DFT results

With HSE06+D3(BJ), we obtain for a neutral Se-site vacancy (V_Se) (site 1 of 3) in Hf2Se3Te (#12) (24-atom host supercell) a density of states N(E) averaged over approximately EF ± 0.4 eV of 0.262 states/eV per atom. Calculations on Sc4SeS3 (P63/mmc) with DFT (PBEsol) yield a density of states N(E) averaged over approximately EF ± 0.4 eV of 0.439 states/eV per atom. With DFT (r2SCAN), we obtain for Sc-site W (W_Sc) in scandium monosulfide (#194) (1 out of 18) a density of states N(E) averaged over approximately EF ± 0.4 eV of 0.549 states/eV per atom. Calculations on an atomically thin sheet of NbMo4SSe9 with DFT (r2SCAN) yield a density of states N(E) averaged over approximately EF ± 0.4 eV of 0.382 states/eV per atom. With DFT (r2SCAN), we obtain for a neutral Ti antisite on the Mn site (Ti_Mn) in TiMnCo4 (#216) (24-atom host supercell) (remark: doubtful) a density of states N(E) averaged over approximately EF ± 0.4 eV of 0.901 states/eV per atom, a DOS spin polarization near EF of -48.93 %, a net spin magnetic moment per cell of 30.7 μ_B and a maximum local spin moment of 3.738 μ_B. Calculations on a neutral Sc-site vacancy (V_Sc) in Y3Sc3IrTe2 (#157) (27-atom host supercell) with DFT (r2SCAN) yield a density of states N(E) averaged over approximately EF ± 0.4 eV of 0.787 states/eV per atom. Calculations on In-site Cd (Cd_In) (6-fold site) in CaMg6In4 (#187) (1 out of 12) with DFT (PBEsol) yield a density of states N(E) averaged over approximately EF ± 0.4 eV of 0.365 states/eV per atom. With DFT (PBEsol), we obtain for a neutral Mo antisite on the W site (Mo_W) in NbWMoCo5 (#38) (32-atom host supercell) a density of states N(E) averaged over approximately EF ± 0.4 eV of 1.083 states/eV per atom, a DOS spin polarization near EF of 1.54 %, a net spin magnetic moment per cell of 3.228 μ_B and a maximum local spin moment of 0.466 μ_B. With DFT (PBEsol), we obtain for HfTiPd4 (#65) (remark: doubtful: it relaxed to a cell whose proportions differ from the given one's by over 8%) a density of states N(E) averaged over approximately EF ± 0.4 eV of 0.625 states/eV per atom and a mixing enthalpy with respect to I4/mmm TiPd2 and I4/mmm HfPd2 of 13.14 meV atom⁻¹. With DFT-LDA, we obtain for La3ScSn12 (#123) a density of states N(E) averaged over approximately EF ± 0.4 eV of 0.586 states/eV per atom. Calculations on Ba4Ca8Al3Pb (#8) with DFT (PBEsol) yield a density of states N(E) averaged over approximately EF ± 0.4 eV of 0.952 states/eV per atom and a mixing enthalpy with respect to Cmcm BaCa2Al and Cmcm BaCa2Pb of 2.304 meV atom⁻¹. Calculations on Y-site La (La_Y) (next to 7 Pd) in Y4Pd3Cu (#25) (1 out of 16) with DFT (PBEsol) yield a density of states N(E) averaged over approximately EF ± 0.4 eV of 0.679 states/eV per atom.